DFT results

scalar-relativistic LDA predicts that an isolated neutral Ga–Rh atom pair (lowest electronic state found, spin-unrestricted) (remark: unlike r2SCAN's) has a net number of unpaired spins (0.3 Å apart) of 2.
scalar-relativistic r2SCAN predicts that an isolated neutral Cu–Ga atom pair (lowest electronic state found, spin-unrestricted) has a net number of unpaired spins (1.3 Å apart) of 2, a net number of unpaired spins (1.4 Å apart) of 0.00, a net number of unpaired spins (1.5 Å apart) of 0.00, a net number of unpaired spins (1.6 Å apart) of 0.00, a net number of unpaired spins (1.8 Å apart) of 0.00 and a net number of unpaired spins (2 Å apart) of 0.00.
scalar-relativistic r2SCAN gives an isolated neutral H–Cu atom pair (lowest electronic state found, spin-unrestricted) a net number of unpaired spins (0.6 Å apart) of 0.00, a net number of unpaired spins (0.7 Å apart) of 0.00, a net number of unpaired spins (0.8 Å apart) of 0.00, a net number of unpaired spins (0.9 Å apart) of 0.00, a net number of unpaired spins (1 Å apart) of 0.00 and a net number of unpaired spins (1.1 Å apart) of 0.00.
scalar-relativistic LDA predicts that an isolated neutral Li–Hg atom pair (lowest electronic state found, spin-unrestricted) (remark: unlike r2SCAN's) has a net number of unpaired spins (0.3 Å apart) of 1.
scalar-relativistic CCSD(T) gives an isolated neutral Ru–Rh atom pair (lowest electronic state found, spin-unrestricted) (remark: less sure, as one determinant describes the pair poorly; unlike r2SCAN's) a net number of unpaired spins (1.8 Å apart) of 1.
scalar-relativistic r2SCAN predicts that an isolated neutral Ru–Xe atom pair (lowest electronic state found, spin-unrestricted) has a net number of unpaired spins (0.35 Å apart) of 2, a net number of unpaired spins (0.4 Å apart) of 2, a net number of unpaired spins (0.45 Å apart) of 2, a net number of unpaired spins (0.6 Å apart) of 0.00, a net number of unpaired spins (0.8 Å apart) of 0.00 and a net number of unpaired spins (0.9 Å apart) of 0.00.
scalar-relativistic r2SCAN gives an isolated neutral Ga–Ag atom pair (lowest electronic state found, spin-unrestricted) a net number of unpaired spins (2.2 Å apart) of 0.00.
scalar-relativistic r2SCAN predicts that an isolated neutral O–V atom pair (lowest electronic state found, spin-unrestricted) has a net number of unpaired spins (0.4 Å apart) of 1, a net number of unpaired spins (0.45 Å apart) of 1, a net number of unpaired spins (0.5 Å apart) of 1, a net number of unpaired spins (0.6 Å apart) of 3, a net number of unpaired spins (0.7 Å apart) of 3 and a net number of unpaired spins (0.8 Å apart) of 3.
scalar-relativistic ωB97M-V predicts that an isolated neutral Cl–W atom pair (lowest electronic state found, spin-unrestricted) (remark: unlike r2SCAN's) has a net number of unpaired spins (1.4 Å apart) of 3 and a net number of unpaired spins (1.8 Å apart) of 3.
scalar-relativistic CCSD(T) gives an isolated neutral V–Ga atom pair (lowest electronic state found, spin-unrestricted) (remark: unlike r2SCAN's) a net number of unpaired spins (1.6 Å apart) of 2.
scalar-relativistic r2SCAN predicts that an isolated pair of neutral Te and Cs atoms (lowest electronic state found, spin-unrestricted) has a net number of unpaired spins (1.6 Å apart) of 1, a net number of unpaired spins (1.8 Å apart) of 1, a net number of unpaired spins (2 Å apart) of 1, a net number of unpaired spins (2.2 Å apart) of 1, a net number of unpaired spins (2.4 Å apart) of 1 and a net number of unpaired spins (2.6 Å apart) of 1.
scalar-relativistic r2SCAN predicts that an isolated pair of neutral C and Bi atoms (lowest electronic state found, spin-unrestricted) has a net number of unpaired spins (1.8 Å apart) of 1.
scalar-relativistic ωB97M-V gives an isolated neutral Be–Na atom pair (lowest electronic state found, spin-unrestricted) (remark: unlike r2SCAN's) a net number of unpaired spins (0.125 Å apart) of 1 and a net number of unpaired spins (0.15 Å apart) of 1.
scalar-relativistic Hartree-Fock gives an isolated neutral C–Mg atom pair (lowest electronic state found, spin-unrestricted) (remark: unlike r2SCAN's) a net number of unpaired spins (0.8 Å apart) of 2, a net number of unpaired spins (0.9 Å apart) of 2 and a net number of unpaired spins (1 Å apart) of 2.
scalar-relativistic CCSD(T) predicts that an isolated neutral Ge–Ta atom pair (lowest electronic state found, spin-unrestricted) (remark: unlike r2SCAN's) has a net number of unpaired spins (1.6 Å apart) of 1, a net number of unpaired spins (1.8 Å apart) of 1, a net number of unpaired spins (2 Å apart) of 1 and a net number of unpaired spins (2.2 Å apart) of 1.
scalar-relativistic r2SCAN gives an isolated neutral Cd–Ta atom pair (lowest electronic state found, spin-unrestricted) (remark: spin-contaminated, so the true ground state's may differ) a net number of unpaired spins (0.4 Å apart) of 1.